First-principles data

1. BaHgS2 (R-3m): evGW0@r2SCAN calculated smallest direct gap 5.099 eV
2. Zn$_2$CuMg$_3$ (P4/mmm, tetragonal): GGA-PBEsol resistivity times mean free path, ρλ (along c) 8.790 10⁻¹⁶ Ω m²
3. AgCu2Ga (P4/mmm), on the lattice of RhCu2Ga: DFT-LDA (remark: doubtful: differences from other cells or methods may come from unequal k-meshes, smearings or other settings; without LO-TO splitting) top optical phonon 277 cm-1
4. Bi$_2$O$_2$S (C2/c, monoclinic): r²SCAN calculated smallest direct gap 1.948 eV
5. MnCo (Pm$\bar{3}$m, cubic): r²SCAN density of states within about 0.2 eV of the Fermi level 0.747 states/eV per atom, mean Fermi velocity 3.526 10⁵ m/s, spin polarisation near the Fermi level 84.07 %, largest spin moment on one atom 3.072 μB
6. SnMgCa$_2$N (P4/mmm, tetragonal): AM05 (remark: doubtful: it includes the strain energy of another functional's geometry) energy of formation -0.70 eV/atom
7. Ni$_2$ZrP$_2$ (I4/mmm, tetragonal), +0.5% (100) biaxial strain: r²SCAN density of states within about 0.2 eV of the Fermi level 0.354 states/eV per atom, energy relative to the unstrained cell 0.755 meV/atom, mean in-plane stress, positive in tension 1.690 GPa
8. SrGa2O4 (Fd-3m): DFT-LDA hole mass (harmonic mean over directions) 2.601 m_e
9. ordered Mg$_{0.25}$Cd$_{0.5}$Hg$_{0.25}$Te (Pm, monoclinic), at 4 gigapascals: PET-OMat-S (machine-learned potential) volume 32.8 Å³/atom
10. W$_4$Ti (R$\bar{3}$m, rhombohedral): r²SCAN calculated band gap 0.00 eV
11. SnSrLi$_2$Te$_4$ (I$\bar{4}$2m, tetragonal): r2SCAN+D3(BJ)-ATM (remark: doubtful) mean electronic relative permittivity 6.719, long-wavelength refractive index (mean over directions) 2.592
12. L12 Ni3Fe (Pm-3m), -3% uniaxial strain along [110], other dimensions held: EAM (force field) (remark: without LO-TO splitting) top optical phonon 339 cm-1
13. Ni$_2$PtW (I$\bar{4}$m2, tetragonal): MACE-MPA-0 (machine-learned potential) lowest optical phonon at the zone centre (negative if imaginary) 137.9 cm⁻¹
14. PbO$_2$ (Pnnm, orthorhombic), at 4.5 gigapascals: HSE calculated smallest direct gap 0.735 eV
15. Ti$_2$WHfSi$_4$ (Pmm2, orthorhombic): MS2 density of states within about 0.2 eV of the Fermi level 0.514 states/eV per atom
16. Ba2AsTaO6 (Fm-3m): GGA-PBEsol lowest optical phonon at the zone centre (negative if imaginary) -154.1 cm⁻¹, mean electronic relative permittivity 6.184, long-wavelength refractive index (mean over directions) 2.487, birefringence (extraordinary less ordinary index) 0.000